Calculated properties

LDA predicts that AlSiTe in R-3m (remark: doubtful: it includes the strain energy of another functional's geometry) has a ΔE_f of -0.22 eV per atom.

PET-OMat-S (machine-learned potential) predicts that ordered In0.5Ga0.5S in P2_1/m has a ΔE_f of -0.51 eV per atom.

r²SCAN gives Tl2SeSO4F2 in Pm a ΔE_f of -1.34 eV per atom.

rev-vdW-DF2 predicts that Hf2Zr4Si3 in Amm2 has a ΔE_f of -0.76 eV per atom.

PBEsol predicts that Pd6AlSn2 in P-62m has a ΔE_f of -0.65 eV per atom.

r²SCAN gives M-GdNbO4 a ΔE_f of -3.41 eV per atom.

PBEsol gives SrHN in Cmcm a ΔE_f of -0.77 eV per atom.

PET-MAD-S 1.6 (machine-learned potential) gives In7N3P3As in Cm a ΔE_f of -0.16 eV per atom.

r²SCAN gives Sc5Sb3PSe in Cm a ΔE_f of -1.36 eV per atom.

BEEF-vdW predicts that HfV2P in Cmcm (remark: doubtful: it includes the strain energy of another functional's geometry) has a ΔE_f of -0.79 eV per atom.

PBEsol+D3(BJ) gives Ba2ZnIn in Fm-3m (remark: doubtful: it includes the strain energy of another functional's geometry) a ΔE_f of -0.23 eV per atom.

r²SCAN predicts that YV2Al4 in I4/mmm has a ΔE_f of -0.40 eV per atom.